- ZrCl4 on H-terminated Si(110), all top-layer Si dangling bonds capped by H, adsorbed as the whole molecule, 0.80 per square nanometre: r2SCAN+rVV10 slab deformation energy 0.01 eV, ΔE_def of the adsorbate 0.02 eV, interaction energy of the deformed adsorbate and surface -0.41 eV, nonlocal vdW term of the adsorption energy -0.27 eV, adsorption ΔZPE 0.01 eV, largest harmonic wavenumber of the adsorbed species 420 1/cm
- SiMe(OMe)3 adsorbed on hydroxylated α-Al2O3(0001), with 15.3 bridging OH per nm², coverage 0.73 per nm², intact: r2SCAN+rVV10 slab deformation energy 0.05 eV, ΔE_def of the adsorbate 0.03 eV, interaction energy of the deformed adsorbate and surface -0.94 eV, nonlocal vdW term of the adsorption energy -0.41 eV
- H2O2 adsorbed on hydroxylated monoclinic HfO2(-111), with 2.3 terminal OH, 2.3 bridging OH and 2.3 H2O per nm², coverage 0.76 per nm², intact: r2SCAN+rVV10 slab deformation energy 0.51 eV, ΔE_def of the adsorbate 0.18 eV, interaction energy of the deformed adsorbate and surface -2.13 eV, nonlocal vdW term of the adsorption energy -0.21 eV, adsorption ΔZPE 0.07 eV, largest harmonic wavenumber of the adsorbed species 3139 1/cm
- Fe(CO)5 adsorbed on α-cristobalite SiO2(101) with 4.9 × 10¹⁴ single silanols per cm², adsorbed as the whole molecule, 0.61 per square nanometre: r2SCAN+rVV10 slab deformation energy 0.03 eV, ΔE_def of the adsorbate 0.01 eV, interaction energy of the deformed adsorbate and surface -0.58 eV, nonlocal vdW term of the adsorption energy -0.34 eV
- HfCp2Me2 adsorbed on TiN(111), with a full layer of O in the places of the next N, adsorbed as the whole molecule, 1.08 per square nanometre: r2SCAN+rVV10 (remark: an idealized termination; a bond of the surface opens) slab deformation energy 1.48 eV, ΔE_def of the adsorbate 1.05 eV, interaction energy of the deformed adsorbate and surface -3.25 eV, nonlocal vdW term of the adsorption energy -0.56 eV
- MoCl5 adsorbate on a bare m-ZrO2(-111) slab, adsorbed as the whole molecule, 0.75 per square nanometre: r2SCAN+rVV10 (remark: at best metastable, as a reacted form is lower in r2SCAN+rVV10) slab deformation energy 2.14 eV, ΔE_def of the adsorbate 1.75 eV, interaction energy of the deformed adsorbate and surface -7.43 eV, nonlocal vdW term of the adsorption energy -0.66 eV, adsorption ΔZPE 0.03 eV, largest harmonic wavenumber of the adsorbed species 420 1/cm
- NMe3 adsorbed on bare Ir(111), adsorbed as the whole molecule, 0.98 per square nanometre: r2SCAN+rVV10 slab deformation energy 0.13 eV, ΔE_def of the adsorbate 0.08 eV, interaction energy of the deformed adsorbate and surface -1.84 eV, nonlocal vdW term of the adsorption energy -0.54 eV
- RuCp2 adsorbed on β-Si3N4(0001) with 6.0 OH and 6.0 NH per nm², adsorbed as the whole molecule, 0.67 per square nanometre: r2SCAN+rVV10 (remark: the surface is metastable, as it has a lower form) slab deformation energy 0.17 eV, ΔE_def of the adsorbate 0.05 eV, interaction energy of the deformed adsorbate and surface -0.86 eV, nonlocal vdW term of the adsorption energy -0.42 eV
- CF3COOH adsorbed on bare Co(0001), coverage 1.19 per nm², intact: r2SCAN+rVV10 slab deformation energy 0.17 eV, ΔE_def of the adsorbate 2.79 eV, interaction energy of the deformed adsorbate and surface -3.96 eV, nonlocal vdW term of the adsorption energy -0.46 eV
- Pt(MeCp)Me3 adsorbed on bare Pt(111), coverage 0.94 per nm², intact: r2SCAN+rVV10 (remark: partly dissociated, with a bond stretched by over 18%) slab deformation energy 0.21 eV, ΔE_def of the adsorbate 2.17 eV, interaction energy of the deformed adsorbate and surface -4.03 eV, nonlocal vdW term of the adsorption energy -0.83 eV
- SiMe3(NEt2) adsorbed on diamond(100)-(2×1), with one H on each dimer atom, adsorbed as the whole molecule, 0.99 per square nanometre: r2SCAN+rVV10 slab deformation energy 0.00 eV, ΔE_def of the adsorbate 0.01 eV, interaction energy of the deformed adsorbate and surface -0.56 eV, nonlocal vdW term of the adsorption energy -0.48 eV
- TMA precursor adsorbed on bare Cu(100), adsorbed as the whole molecule, 0.99 per square nanometre: r2SCAN+rVV10 slab deformation energy 0.14 eV, ΔE_def of the adsorbate 1.04 eV, interaction energy of the deformed adsorbate and surface -2.58 eV, nonlocal vdW term of the adsorption energy -0.49 eV
- N2H4 adsorbed on bare Ge(100), with buckled dimers (p(2×2)), coverage 0.78 per nm², intact: r2SCAN+rVV10 slab deformation energy 0.09 eV, ΔE_def of the adsorbate 0.14 eV, interaction energy of the deformed adsorbate and surface -1.68 eV, nonlocal vdW term of the adsorption energy -0.20 eV, adsorption ΔZPE 0.08 eV, largest harmonic wavenumber of the adsorbed species 3497 1/cm
- HCHO adsorption complex on an isolated two-dimensional MoS2 single layer, adsorbed as the whole molecule, 0.72 per square nanometre: r2SCAN+rVV10 slab deformation energy 0.00 eV, ΔE_def of the adsorbate 0.00 eV, interaction energy of the deformed adsorbate and surface -0.19 eV, nonlocal vdW term of the adsorption energy -0.12 eV, adsorption ΔZPE 0.03 eV, largest harmonic wavenumber of the adsorbed species 2903 1/cm